Computed values

According to r2SCAN + a Boltzmann size-effect model, SrCu2Ga (R-3m) ((10-11) top surface, current along [-12-10], single crystal with fully diffuse surfaces) (remark: not checked against measurements; its bulk resistivity comes from a calculation that missed its lab check) has an electrical resistivity as a 5 nm thin film at 295 K of 20.6 μΩ·cm, an electrical resistivity as a 10 nm thin film at 295 K of 15.3 μΩ·cm and an electrical resistivity as a 20 nm thin film at 295 K of 12.5 μΩ·cm.

At the RPBE + a Boltzmann size-effect model level, InRuSc₂ (P4/mmm) (no grain boundaries, completely diffuse surface scattering, orientation average) (remark: not checked against measurements; its bulk resistivity comes from a calculation that missed its lab check) shows an electrical resistivity as a 5 nm thin film at 295 K of 37.8 μΩ·cm, an electrical resistivity as a 10 nm thin film at 295 K of 26.8 μΩ·cm, an electrical resistivity as a 20 nm thin film at 295 K of 21.0 μΩ·cm and an electrical resistivity as a 50 nm thin film at 295 K of 17.7 μΩ·cm.

At the r2SCAN + a Boltzmann size-effect model level, Ca₂MgPt₂ (Immm) ((001) single crystal, in-plane transport perpendicular to [100], fully diffuse surface scattering (p = 0)) (remark: not checked against measurements; its bulk resistivity comes from a calculation that missed its lab check) shows an electrical resistivity as a 5 nm thin film at 295 K of 14.4 μΩ·cm, an electrical resistivity as a 10 nm thin film at 295 K of 11.7 μΩ·cm and an electrical resistivity as a 20 nm thin film at 295 K of 10.1 μΩ·cm.

According to PBEsol + a Boltzmann size-effect model, C49 Si₂Zr (no grain boundaries, completely diffuse surface scattering, orientation average) (remark: not checked against measurements; its bulk resistivity comes from a calculation that missed its lab check) has an electrical resistivity as a 5 nm thin film at 295 K of 45.1 μΩ·cm, an electrical resistivity as a 10 nm thin film at 295 K of 32.6 μΩ·cm, an electrical resistivity as a 20 nm thin film at 295 K of 25.6 μΩ·cm and an electrical resistivity as a 50 nm thin film at 295 K of 21.2 μΩ·cm.